Computed values

crystal & symmetry & case & theory & remark & result \\
\hline
P-doped Si3Ge (P-4m2) with 12.5% of the Ge sites substituted (1.5×10²¹ cm⁻³) & - & ordered alloy, periodic array of neutral dopants, at the undoped r2SCAN lattice, no spin-orbit coupling & HSE06 on r2SCAN geometries & not checked against measurements & band velocity relative to the undoped band's (corrected for the array's band folding, at the Fermi surface) 1; spectral weight kept by the unfolded band (at the Fermi surface) 95 %; share of the band on P (at the Fermi surface) 7.7 %; share of the band on the replaced atom before doping (at the Fermi surface) 4.4 % \\
gas-phase dissociative electron attachment e⁻ + GaMe2(NH2) → GaMe(NH2) + CH3⁻ & - & - & r2SCAN-D4//ωB97X-D3(BJ) & not checked against measurements & thermochemical threshold energy at 0 K 3.15 eV \\
amorphous InGaZnO4 with 6.9 OH per nm² & - & surface O atom (bonded to 2 Ga, and to Zn of the adsorbate; 1.2 Å below the adsorbate-free surface's top heavy atom) beside the adsorbed product of the step O-ZnEt* + H2O → O-Zn(OH)* + C2H6 (earlier: ZnEt2 binds at O-H and loses Et as C2H6), coverage 0.86 per nm² & r2SCAN on r2SCAN+rVV10 geometries & one small patch, and a learned potential made the glass; the surface is metastable, as it has a lower form; the product may have lower forms & Bader charge of O (ground state) -1.30 e; Bader charge of O (with the core hole, counting its charge) -0.78 e \\
free-standing monolayer 1T-PtSe2 & - & - & r2SCAN+rVV10 with spin–orbit coupling & such values missed their lab check & valence band maximum relative to the vacuum level -5.75 eV \\
gaseous ZrCl4(py) & - & py: pyridine & PBE0-D3(BJ) & - & shortest Zr-Cl distance (centre to ligand) 2.345 Å; longest Zr-Cl distance (centre to ligand) 2.358 Å; Zr-N distance (centre to ligand) 2.453 Å; intrinsic atomic orbital charge on the central Zr 1.28 e; Bader charge on the central Zr 2.42 e \\
rutile MgF2 & - & substitutional lithium on the magnesium site & r2SCAN with HSE06 band edges & a further charge may be stable; this method missed its lab check & highest stable charge 0.00 e; lowest stable charge -1 e \\
thermal-mode ALD of CoSi2, step 1 Co(CH2CHCH2)(CO)3, step 2 SiH4, on the Si-terminated CoSi2(111) growth surface & - & doses: 10 Pa for 2 s then 100 Pa for 10 s, with 5 s purges & a mean-field microkinetic model on r2SCAN+rVV10//rev-vdW-DF2 (worse than guessing on published processes) & this model missed its lab check; growth from the precursor alone may be false; the model has no sink for the precursor's carbon, so any that stays limits growth; no growth of CoSi2, with solid C favoured; that may be false, as this functional puts deposition too far uphill & net Co growth per cycle (200 °C) 0.14 atoms/nm²; net Si growth per cycle (200 °C) 0.29 atoms/nm² \\
α-cristobalite SiO2(101) with 4.9 single silanols per nm² & - & reaction O-Zr(C5H5)(NMe2)2* + H2O → O-Zr(C5H5)(NMe2)(OH)* + HNMe2 (co-reactant's ligand exchange; following O-H* + ZrCp(NMe2)3 → O-Zr(C5H5)(NMe2)2* + HNMe2; the grafted Zr is bonded to one O of the surface), 1.63 nm² cell & r2SCAN+rVV10 & - & lower bound on the transition state's imaginary frequency 42 cm-1 \\
trigonal Te & P3121 & interstitial Zn, with the pure elements as reservoirs & HSE & an unsure finite-size correction; a lower state may be missing; not checked against measurements & formation energy with Fermi level in mid gap 0.72 eV; most stable charge with Fermi level in mid gap 0.00 e; formation energy with Fermi level at valence band top (charge +2) 0.01 eV; formation energy with Fermi level at valence band top (charge 0) 0.72 eV \\
aqueous-phase Ge-H cleavage reaction between HF and the Ge(GeH3)2(SiH3)-H cluster representing SiGe & - & 3 further explicit waters, etchant at 1 mol/L, direct path with no adduct & B3LYP-D4/C-PCM & this method missed its lab check; ωB97M-V's barriers for Ge and SiGe are far above those from measured etch rates & Gibbs energy rise at 25 °C (between the two points that set ωB97M-V's barrier) 144.9 kJ/mol \\
the reaction [CH3][N]1[SiH]2[N]([CH3])[C]12[CH3]* → cyclo[C(CH3)(NCH3)N(CH3)SiH]* on Ir(111) & - & - & rev-vdW-DF2 & this method missed its lab check; a pose with a barely broken bond is lower; it probably has a faster way to split; further bonds break past the saddle; the top lies below the separated reactants or products & activation barrier from the adsorbed reactant 0.36 eV \\
orthorhombic (Pca2_1) Hf0.5Zr0.5O2(111) ferroelectric capacitor with Ru(0001) electrodes at zero bias & - & 6 cation planes thick, ordered alloy, hcp Ru strained to fit the film, abrupt single-domain model, polarization counted from cubic fluorite, with 1 O removed for each outermost cation at its top interface, polarized toward the top interface, at the interface that the polarization points away from & r2SCAN+rVV10 & not checked against measurements & areal density of contacts from the film's O to the electrode's Ru 11.0 per nm²; shortest length of contacts from the film's O to the electrode's Ru 1.99 Å; mean length of contacts from the film's O to the electrode's Ru 2.19 Å; areal density of contacts from the film's Zr to the electrode's Ru 17.7 per nm²; shortest length of contacts from the film's Zr to the electrode's Ru 2.93 Å; mean length of contacts from the film's Zr to the electrode's Ru 3.42 Å \\
near-interface H interstitial at Al2O3 on GaN(0001) & - & 0.6 Å into the amorphous Al2O3 from interface 1, the Ga face, (0001), of GaN against Al2O3, bonded to 1 O at charge +1, bonded to 1 Al at charge -1 & HISS & one site in one model; a metastable level in HSE06; its depth differs with its charge; the same calculation in HSE06 missed its lab check & transition level above valence band of GaN (0/-1) 1.43 eV \\
PtSi (platinum silicide) & Pnma & unsupported 1.12-nm-thick nanosheet with (100) faces, made, 16 atomic layers, both faces Si-terminated and cut 0.96 Å above the next Pt layer, 300 K, current along [010] & PBEsol on rescaled r2SCAN geometries & not checked against measurements & ballistic conductance per width 6.15 G₀/nm; ballistic conductance per cross-sectional area 0.427 ×10¹⁵ S/m²; ratio to the bulk's ballistic conductance per area 0.982; ratio to the bulk's conductivity (at the same constant relaxation time) 0.954 \\
In2O3 (Ia-3) with Tl on 3.12% of the In sites (9.5×10²⁰ cm⁻³) & - & periodic array of neutral dopants, site beside 6 O, at the undoped r2SCAN lattice, a competing form, moved to the site beside 6 O, site symmetry -3 & r²SCAN & not checked against measurements & energy relative to the preferred form with site symmetry 2 0.06 eV; mean nearest-neighbor distance of Tl 2.262 Å; displacement of Tl from the lattice site 0.00 Å \\
SrPd2Ge2 (strontium palladium germanide) & I4/mmm & r2SCAN structure & PBEsol + Boltzmann transport with a constant mean free path & not checked against measurements & transverse orbital magnetoresistance Δρ/ρ (averaged over three axes, with field times mean free path at 100 T nm) 1.4 %; transverse orbital magnetoresistance Δρ/ρ (averaged over three axes, with field times mean free path at 1000 T nm) 36 %; longitudinal orbital magnetoresistance Δρ/ρ (averaged over three axes, with field times mean free path at 100 T nm) 0.79 %; longitudinal orbital magnetoresistance Δρ/ρ (averaged over three axes, with field times mean free path at 1000 T nm) 17 % \\
the reaction RuCp2* → Ru(Cp)* + (Cp)* on Ru(0001) precovered with 7.5 NH per nm² & - & 1.59 nm² cell & r2SCAN+rVV10//rev-vdW-DF2 & the same calculation in rev-vdW-DF2 missed its lab check on clean surfaces' barriers; the barrier may be too high, as the path starts above the reactants' lowest state; DFT didn't follow the whole path & activation barrier from the adsorbed reactant 1.83 eV; energy of the transition state relative to the gas-phase reactant 0.80 eV \\
the reaction SiH3F* → SiH3* + F* on W(110) & - & - & harmonic transition-state theory on r2SCAN+rVV10//rev-vdW-DF2 & the same calculation in rev-vdW-DF2 missed its lab check on barriers; it probably has a faster way to split & log10 of the forward rate constant in s⁻¹ (200 °C) 4.8; log10 of the forward rate constant in s⁻¹ (300 °C) 6.2; log10 of the forward rate constant in s⁻¹ (400 °C) 7.2; log10 of the backward rate constant in s⁻¹ (300 °C, per site at unit coverages) 9.1; log10 of the reaction probability per collision from the gas (300 °C) 0.0 \\
AlMe3 adsorbed on hydroxylated monoclinic HfO2(001), with 7.6 bridging OH per nm² & - & coverage 0.95 per nm², intact & r2SCAN+rVV10 & not checked against measurements; counts from the monomer, though the vapour can be largely dimers & adsorption energy (negative if bound) -1.81 eV \\
isolated system of one neutral lithium atom and one neutral selenium atom & - & lowest electronic state found, relative to the separate atoms & scalar-relativistic MP2 & not checked against measurements & interaction energy (0.1 Å apart) 7175.7 eV; interaction energy (0.125 Å apart) 4988.2 eV; interaction energy (0.15 Å apart) 3616.1 eV; interaction energy (0.2 Å apart) 2059.6 eV; interaction energy (0.25 Å apart) 1277.7 eV; interaction energy (0.3 Å apart) 852.3 eV \\
amorphous gallium zinc oxide with an atomic Ga:Zn ratio of 2:1 & - & O atom (bonded to 2 Ga and 1 Zn at 1.81 to 1.99 Å) (the 3rd highest in coupling of 3 such), defect-free, quenched sample 1 & r²SCAN & such values missed their lab check; a learned potential made the glass & quadrupole coupling C_Q of ¹⁷O 5.39 MHz; field-gradient asymmetry η 0.37 \\
S-decorated O vacancy near the interface of amorphous Al2O3 on amorphous In3GaZn2O8 & - & 0.4 Å into the amorphous Al2O3 from interface 1 & r²SCAN & one site in one model; a lower structure may be missing; not checked against measurements & binding energy (positive if bound) relative to a free S atom (charge +2 before and after) 1.07 eV; binding energy (positive if bound) relative to a free S atom (Fermi level at mid-gap of amorphous In3GaZn2O8) 1.07 eV; binding energy (positive if bound) relative to a free S atom (Fermi level at the CBM of amorphous In3GaZn2O8) 1.71 eV \\
saddle point for the gas-phase SiH2Cl2 + HN(CH3)2 → SiHCl2N(CH3)2 + H2 protonolysis reaction & - & singlet path & ωB97X-D3(BJ) & - & Si-H distance (breaking bond) 1.86 Å; Si-H Mayer bond order (breaking bond) 0.48; H-N distance (breaking bond) 1.27 Å; H-N Mayer bond order (breaking bond) 0.40; Si-N distance (forming bond) 1.83 Å; Si-N Mayer bond order (forming bond) 0.80 \\
gaseous SnF(NH2)2 & - & name: diamidofluorotin & r2SCAN-D4//ωB97X-D3(BJ) & not checked against measurements & vertical ionization energy 8.28 eV; adiabatic ionization energy 7.74 eV; vertical electron affinity 1.68 eV; adiabatic electron affinity 2.38 eV; anion vertical detachment energy 2.96 eV \\
reaction 53/3 CuAl2(s) + Cu(dmap)2(g) → 2/3 Al2O3(s) + 10/3 Al4C3(s) + 56/3 CuAl(s) + 2 AlN(s) + 12 H2(g) & - & dmap: 1-dimethylamino-2-propoxide & optB88-vdW//rev-vdW-DF2 & this method missed its lab check, putting depositions too far uphill & electronic reaction energy -17.44 eV; reaction free energy with each gas at 1 bar (200 °C) -25.18 eV; reaction free energy with each gas at 1 bar (300 °C) -26.21 eV; reaction free energy with each gas at 1 bar (400 °C) -27.25 eV \\
amorphous In-Ga-Zn-O (In:Ga:Zn = 2:1:2) & - & In atom (neighbours O at 2.09, 2.11, 2.13, 2.16 and 2.19 Å; nearest metal Zn at 3.03 Å; 4.77 Å from the defect) at an O vacancy (charge +1; the missing O was bonded to 2 Ga and 1 Zn; nearest metals Ga at 1.7 Å, Zn at 2.0 Å, Ga at 2.3 Å, Zn at 3.0 Å and In at 3.1 Å) & LAK on r2SCAN geometries & a learned potential made the glass; it may ionize in a larger cell; this form is never the stable one in HSE06 & net s spin on the atom (in its PAW sphere) 0.006 electrons; net p spin on the atom (in its PAW sphere) 0.003 electrons; net d spin on the atom (in its PAW sphere) 0.001 electrons \\
Si vacancy on Pt-terminated I4/mmm Pt2Si(101) & - & ideal cut, lowest-energy termination & RPBE + transition-state theory with r2SCAN vibrations & the same calculation in r2SCAN missed its lab check on pure metals' adatoms; a lower path may exist; this ideal face wouldn't be stable in equilibrium & log10 of the defect's own diffusion coefficient in cm²/s at 300 °C (along [010]) -17.7; log10 of the surface mass-transport diffusivity δD in cm³/s at 100 °C (along [010], stoichiometric crystal) -54.4; log10 of the surface mass-transport diffusivity δD in cm³/s at 300 °C (along [010], stoichiometric crystal) -38.0; log10 of the surface mass-transport diffusivity δD in cm³/s at 400 °C (along [010], stoichiometric crystal) -33.4 \\
a-Si3N4 with 4.3 NH2/nm² and 4.3 NH/nm² & - & reaction FC6H4NH2 → C6H5FN* + H* (by N-H scission, opening one of the surface's Si-N bonds), 1.16 nm² cell & r2SCAN+rVV10 & this method missed its lab check on barriers; a lower path may exist; its edge-sharing tetrahedra may be unusually reactive; one patch of a glass that a learned potential made; the adsorbed and transition states count from slightly different forms of the surface; the slab has a lower form & activation barrier (from the adsorbed state) 1.56 eV \\
transition state for the oxidative addition reaction Ru(CH2CHCH2)2 + H2 → RuH2(CH2CHCH2)2 in the gas phase & - & singlet path, step 2 of 2 & ωB97X-D3(BJ) & - & magnitude of the imaginary frequency 548 cm-1; total Hirshfeld charge on the first reactant's atoms 0.08 e \\
Pca2₁ ZrO2 with 6.25% Nb on cation sites and 3.12% N on anion sites & - & stress-free, one quasi-random Zr30Nb2O62N2 cell & HSE & - & mean static permittivity (at fixed strain) 26.3; static permittivity along the long axis a (at fixed strain) 21.1; static permittivity along b (at fixed strain) 28.3; static permittivity along the polar axis c (at fixed strain) 29.4 \\
0°-aligned WSe2/WSe2 bilayer with both layers on AbA sites & - & at +2% biaxial strain, sites lettered from the bottom, anions in capitals & optB86b-vdW & not checked against measurements; sensitive to the choice of valence shells & energy relative to AbA BcB stacking 77.25 meV per unit cell; interlayer spacing between the facing atomic planes 3.802 Å \\
gas-phase dissociation AlMe(nBu) → Al(nBu) + CH3 & - & - & PBE0-D3(BJ)//ωB97X-D3(BJ) & not checked against measurements & bond dissociation energy at 0 K 2.04 eV \\